Crystal & Symmetry & Case & Method & Remark & Total magnetic moment per atom [μ_B/atom] \\
\hline
Sr4Y2Ni2O9 & Fmmm & - & r²SCAN & - & 0.00 \\
PdNi & P-6m2 & - & SCAN & doubtful: the cells may be in different spin or electronic states, so their differences needn't come from the stated change & 0.62 \\
LiFeH4 & Cmmm & - & PBEsol & - & 0.28 \\
ordered Ba0.5Sr0.5RuO3 & Imm2 & - & LDA & doubtful & 0.23 \\
NaCrSn2O6 & C2/c & - & r²SCAN & - & 0.30 \\
Co9PtNi2 & P4/mmm & +1.5% equibiaxial strain in (001) & PBEsol & - & 1.36 \\
RhCo2Ni & Pmm2 & uniaxial [010] strain of +2.4% & r2SCAN+rVV10 & - & 1.38 \\
tolbachite (cupric chloride) & - & - & LDA & - & 0.00 \\
BiFe2SbO6 & Cm & +2% biaxial strain in the (100) plane & PBE & - & 1.00 \\
CoFe4 & Fmmm & - & PBEsol & - & 2.19 \\
NiMn & Amm2 & pressure: 10 GPa & r2SCAN+rVV10 & - & 0.00 \\
LaGdCr2O6 & P4/mmm & - & PBE+U & - & 0.00 \\
ZnFeNiO4 & Imma & - & HSE06 & - & 0.00 \\
MgMnTe2 & P-4m2 & - & r²SCAN & not the ground state & 1.25 \\
HfNbTi2O8 & Cmm2 & [100]–[001] shear strain: +3% & r2SCAN+D3(BJ)-ATM & - & 0.08 \\
Cs2LiMoF6 & Fm-3m & - & HSE06@PBE & - & 0.30 \\
NiCu & R-3m & keeping the TiCu lattice & WC & - & 0.19 \\
GdPt5 & P6/mmm & - & rSCAN & - & 1.17 \\
Co2OTe & P3m1 & +3.6% uniaxial strain along [11-20] & PBEsol & - & 0.65 \\
SrFe2SnO6 & P4/mmm & - & PBE & - & 0.68 \\
ordered Ge0.5Sn0.5MoTe3 & R3 & - & r²SCAN & - & 0.44 \\
CoPt2Ni & Cmmm & +2% equibiaxial strain in (010) & PBE & - & 0.89 \\
EuPd2Sn2 & P4/nmm & +1.5% biaxial strain in the (100) plane, other dimensions held & PBEsol & - & 1.38 \\
Pt7Ni & P2/m & +2% biaxial strain in (001), no Poisson relaxation & PBEsol & - & 0.22 \\
CoZnTe2 & R3m & uniaxial [1-100] strain of +3% & PBEsol & - & 0.40 \\
VCr2AlO6 & R3 & +2% biaxial strain in (0001), no Poisson relaxation & PW91 & not the ground state & 0.80 \\
Ge2VSbTe5 & P3m1 & +0.8% equibiaxial strain in (0001) & r²SCAN & - & 0.24 \\
SrMn2As2 & P-3m1 & -1% equibiaxial strain in (0001) & r²SCAN & not the ground state & 1.30 \\
CoPd3Fe2 & Amm2 & - & PBEsol & - & 1.42 \\
TiHf2NbO8 & P2 & under uniaxial strain of +1.5% in the [010] direction, other dimensions fixed & r²SCAN & - & 0.08 \\
hexagonal FeTe & P63/mmc & +1% uniaxial strain along [0001], other dimensions held & PBEsol & - & 0.77 \\
TiWCo4 & F-43m & - & PBE & - & 0.20 \\